Computed values

According to vdW-DF3-opt1, V2W6CN7 (No. 156) has a density of states N(E) averaged over approximately EF ± 0.4 eV of 0.444 states/eV per atom.

According to BEEF-vdW, Au3CuIn (No. 14) has a density of states N(E) averaged over approximately EF ± 0.4 eV of 0.278 states/eV per atom.

According to GGA-PBEsol, a neutral vacant P site (Va_P) in Y4SnPTe2 (No. 10) (32-atom cell) has a density of states N(E) averaged over approximately EF ± 0.4 eV of 0.365 states/eV per atom.

According to r2SCAN+SOC, a neutral vacant Al site (Va_Al) (site 1 of 3) in WAl3 (No. 25) (32-atom cell) has a density of states N(E) averaged over approximately EF ± 0.4 eV of 0.364 states/eV per atom.